Calculated properties

magnesium palladium fluoride (MgPdF4) (space group Cmmm, orthorhombic), (010)-oriented surface, thickness t = 13.3 Å by r²SCAN => γ_surf 0.17 J/m²
V-Co compound V7Co (space group I4/mmm, tetragonal), (100)-oriented surface, thickness t = 4.1 Å by PBEsol => γ_surf 2.84 J/m²
La-Ru-In compound LaRuIn (space group P-62m, hexagonal), (10-10)-oriented surface, thickness t = 6.4 Å by r²SCAN => γ_surf 0.95 J/m²
Ir5Pt (space group Cmmm), (100) surface, 7.7 Å film by MS-B86bl (remark: doubtful: it includes the strain energy of another functional's geometry) => γ_surf 3.07 J/m²
Mn-Al compound MnAl2 (space group Fddd, orthorhombic), (010)-oriented surface, thickness t = 3.9 Å by PBEsol+SOC => γ_surf 2.21 J/m²
C3A (space group I4/mmm, tetragonal), (101)-oriented surface, thickness t = 7.2 Å by HSE06 => γ_surf 0.96 J/m²
Rb2CuCl2Br2 (space group Cmce, orthorhombic), (001)-oriented surface, thickness t = 3.6 Å by PET-OMat-S (machine-learned potential) => γ_surf 0.09 J/m²
barium gold germanide (BaAuGe2) (space group Cmcm, orthorhombic), (001)-oriented surface, thickness t = 11.2 Å by r²SCAN => γ_surf 0.72 J/m²
tantalum silver sulfide (TaAgS2) (space group P6_3/mmc, hexagonal), (10-10)-oriented surface, thickness t = 14.2 Å by r²SCAN => γ_surf 1.06 J/m²
Nb-Al compound Nb2Al3 (space group C2/m, monoclinic), (001)-oriented surface, thickness t = 14.3 Å by optB86b-vdW (remark: doubtful: it includes the strain energy of another functional's geometry) => γ_surf 2.95 J/m²
zirconium niobium nitride (Zr4NbN4) (space group I4/m, tetragonal), (100)-oriented surface, thickness t = 14.1 Å by HSEsol (remark: doubtful: it includes the strain energy of another functional's geometry) => γ_surf 2.36 J/m²
CdZn2S2Se (space group R3m, rhombohedral), (11-20)-oriented surface, thickness t = 9.8 Å by r²SCAN => γ_surf 0.32 J/m²
cesium bismuth fluoride (Cs2BiF6) (space group Fm-3m, cubic), (111)-oriented surface, thickness t = 5.4 Å by LDA (remark: doubtful: it includes the strain energy of another functional's geometry) => γ_surf 0.12 J/m²
Ti5CN4 (space group I4/mmm), (001) surface, 10.6 Å film by PET-OMAD-S (machine-learned potential) => γ_surf 1.38 J/m²
Zr-Cd compound ZrCd (space group P4/nmm, tetragonal), (110)-oriented surface, thickness t = 8.7 Å by HSE06 (remark: doubtful: it includes the strain energy of another functional's geometry) => γ_surf 1.39 J/m²
La-Ga-Al compound LaGa2Al4 (space group Cmmm, orthorhombic), (100)-oriented surface, thickness t = 8.5 Å by r2SCAN+SOC => γ_surf 0.89 J/m²
Ag-Al compound Ag4Al3 (space group R3m, rhombohedral), (11-20)-oriented surface, thickness t = 7.3 Å by LDA (remark: doubtful: it includes the strain energy of another functional's geometry) => γ_surf 1.33 J/m²
Rb5H3Cl2 (space group C2/m), (010) surface, 6.5 Å film by r2SCAN+D4 (remark: doubtful: the cells may differ in a second way, such as a distortion that only some of them made, so their differences needn't come from the stated change) => γ_surf 0.28 J/m²
V3SiC (space group Cmcm), (110) surface, 5.8 Å film by r²SCAN => γ_surf 3.00 J/m²
Ag8Sn3 (space group C2/m), (100) surface, 13.6 Å film by PBEsol => γ_surf 0.92 J/m²
NiAsS (space group Pca21), (010) surface, 11.2 Å film by MACE-MPA-0 (machine-learned potential) => γ_surf 0.67 J/m²
magnesium lead tin sulfide (MgPbSnS3) (space group P3m1, trigonal), (11-20)-oriented surface, thickness t = 4.0 Å by SCAN+rVV10 (remark: doubtful: it includes the strain energy of another functional's geometry) => γ_surf 0.25 J/m²
magnesium bismuth nitride (Mg4Bi2N) (space group I4/mmm, tetragonal), (100)-oriented surface, thickness t = 6.5 Å by r²SCAN => γ_surf 0.72 J/m²
Au-Pd-In-Sn compound AuPd2InSn2 (space group P-3m1, trigonal), (10-10)-oriented surface, thickness t = 4.0 Å by PET-OMat-S (machine-learned potential) => γ_surf 0.54 J/m²
magnesium gallium nitride (Mg6Ga2N) (space group Fm-3m, cubic), (111)-oriented surface, thickness t = 19.8 Å by LDA (remark: doubtful: it includes the strain energy of another functional's geometry) => γ_surf 0.80 J/m²
Ga4GeSb2Te (space group I-42m, tetragonal), (100)-oriented surface, thickness t = 9.0 Å by PBEsol => γ_surf 0.79 J/m²
scandium palladium silicide (Sc6PdSi2) (space group P-62m, hexagonal), (10-10)-oriented surface, thickness t = 6.3 Å by r²SCAN => γ_surf 1.26 J/m²
tin telluride (SnTe5) (space group P2/m, monoclinic), (100)-oriented surface, thickness t = 21.9 Å by r²SCAN => γ_surf 0.26 J/m²
Ag4TeSe5 (space group I4/m, tetragonal), (110)-oriented surface, thickness t = 18.5 Å by rMS-RPBEl (remark: doubtful: it includes the strain energy of another functional's geometry) => γ_surf 0.21 J/m²
Pt-Pd-Cu compound PtPdCu2 (space group Fm-3m, cubic), (110)-oriented surface, thickness t = 4.2 Å by HSE06 (remark: doubtful: it includes the strain energy of another functional's geometry) => γ_surf 1.51 J/m²
Ba3LaO4 (space group C2/m), (010) surface, 3.8 Å film by HSE06 (remark: doubtful: it includes the strain energy of another functional's geometry) => γ_surf 0.39 J/m²
HfGe (space group Fm-3m), (001) surface, 5.4 Å film by HSE06 (remark: doubtful: it includes the strain energy of another functional's geometry) => γ_surf 1.05 J/m²